Simulation summary

amorphous InGaZnO_x (In/Ga/Zn molar ratio 2/3/1), Ga atom (neighbours O at 1.84, 1.86 and 1.92 Å; nearest metal In at 2.90 Å; 1.9 Å from the defect) with the most spin in its sphere at an O vacancy holding one H (charge 0; as H on metal; the missing O was bonded to 1 In and 2 Ga; nearest metals In at 1.8 Å, Ga at 1.9 Å, Ga at 2.4 Å, Zn at 2.8 Å and In at 3.0 Å) / r2SCAN (remark: not checked against measurements; a learned potential made the glass; this method's Ga and In couplings were 30 to 70% too small in two measured radicals; the isotropic part lacks core polarization; this form is never the stable one in HSE06) / isotropic average Tr(A)/3 of the ⁶⁹Ga hyperfine tensor 1605 MHz / smallest-magnitude principal value of the ⁶⁹Ga hyperfine tensor 1549 MHz / ⁶⁹Ga hyperfine coupling Ayy (intermediate-magnitude principal value) 1553 MHz / principal value of A(⁶⁹Ga) with the largest magnitude 1712 MHz
one Hf adatom on unsupported graphene with a double vacancy whose 4 dangling bonds are each capped by one H / rev-vdW-DF2 on r2SCAN+rVV10 geometries (remark: the same calculation in r2SCAN+rVV10 missed its lab check) / transition-state energy relative to the isolated atom, for passage through the sheet -2.18 eV / transition-state energy for passing through the sheet, relative to an adatom on the pristine sheet -0.56 eV
ZnO, (H(i)–Li(Zn)) defect complex, trigonal C_3v center, charge q = 0 / r2SCAN / length of the defect's H-O bond 0.966 Å / d(H···O) from the defect H to the closest acceptor it faces 2.588 Å / ⟨d(Li–O)⟩ over 3 O neighbors of the defect Li 1.873 Å / net integrated spin magnetization 0 μ_B
aqueous cleavage of the Ge-Si bond of GeH2-Si on an edge of a ten-atom cage cut from silicon and capped with H, as on a (100) face, with Si elsewhere (a cluster model of SiGe) by HF, reactants plus 3 explicit H2O, etchant conc. 1 M, direct non-adduct route / PBE0-D3(BJ)/SMD//B3LYP-D4 (remark: this method missed its lab check; ωB97M-V's barriers for Ge and SiGe are far above those from measured etch rates) / maximum Gibbs energy rise from the reactants or any minimum to a later transition state at 25 °C 176.5 kJ mol⁻¹ / common logarithm of the transition-state theory (TST) rate per bond per second in 1 molar etchant at 25 °C -18.1
gaseous WCl3 / PBE0-D3(BJ) / μ 0.00 D / E(HOMO) -6.62 eV / computed HOMO/LUMO gap, ΔEH-L 3.74 eV / zero-point vibrational correction 9.0 kJ mol⁻¹ / S° at T = 298 K 349 J/(mol K) / harmonic vibrational frequency of the most intense IR band 420 1/cm
Si3H8* → SiH3SiH2* + SiH3* on the Si-terminated TiSi(210) surface (b < c < a) / harmonic transition-state theory on optB88-vdW//rev-vdW-DF2 (remark: the same calculation in rev-vdW-DF2 missed its lab check on barriers; an adsorbate has partly split; it probably has a faster way to split) / base-10 logarithm of the forward reaction rate constant in s⁻¹ at 200 °C 9.5 / base-10 logarithm of the forward reaction rate constant in s⁻¹ at 300 °C 10.0 / base-10 logarithm of the forward reaction rate constant in s⁻¹ at 400 °C 10.4
Al_3 cluster on the clean InP(110) surface, most favorable adsorption geometry found, cluster unreacted with the surface / PBEsol (remark: the same calculation in r2SCAN+rVV10 missed its lab check; may include a change of the surface itself; the flat form isn't level) / cluster binding energy per atom vs. separated adatoms on the surface (positive = bound) 0.30 eV / adatom detachment energy (one atom, final state an isolated adatom) 0.64 eV / E_form per atom (vs. bulk metal) 0.82 eV / E_bind per atom, free-atom reference (positive = stable) 2.99 eV
reaction H2* → 2 H* on Ru(0001) precovered with 1.3 cymene per nm², 1.59 nm² cell, cymene: p-cymene / rev-vdW-DF2 (remark: this method missed its lab check on clean surfaces' barriers; the clean surface's cell may differ in width; the top lies below the separated reactants or products) / coverage-induced shift of the transition-state energy from its clean-surface value, both relative to the gas phase 0.03 eV
CH2CHCH* ⟶ CHCHCH* + H* at the Si-terminated (011) facet of PtSi (lattice constants b < a < c) / optB88-vdW//rev-vdW-DF2 (remark: not checked against measurements) / ΔEr (each adsorbed species calculated separately) 0.32 eV
hydroxylated monoclinic HfO2(-111) slab carrying 2.3 bridging and 2.3 terminal OH groups per square nanometer, band of the antisymmetric Hf-O stretch of O bonded to two Hf (mixed with the antisymmetric Hf-O stretch of O bonded to three Hf; one mode per cell) at the reacting site after the step (O)2HfCl2* + H2O → (O)2HfCl(OH)* + HCl (earlier: HfCl4 binds at O-H and loses Cl as HCl, then the grafted group loses Cl as HCl to another O-H), A_cell = 1.3 nm² / PBEsol (remark: not checked against measurements; the product may have lower forms) / out-of-plane IR intensity per cell 3.0 km/mol
antipolar orthorhombic (Pbca) Hf0.5Zr0.5O2 with In on 12.5% of the cation sites and Ta on 12.5% of the cation sites, stress-free, one quasi-random Hf12Zr12In4Ta4O64 cell / HSE06 on r2SCAN+rVV10 geometries (remark: not checked against measurements) / computed bandgap (counting any defect levels) 5.2 eV
gas-phase ion-pair formation e⁻ + AlMe2(NH2) → AlMe(NH2)⁺ + CH3⁻ + e⁻ / ωB97M-V//ωB97X-D3(BJ) (remark: not checked against measurements) / reaction threshold energy from thermochemistry at 0 K 9.88 eV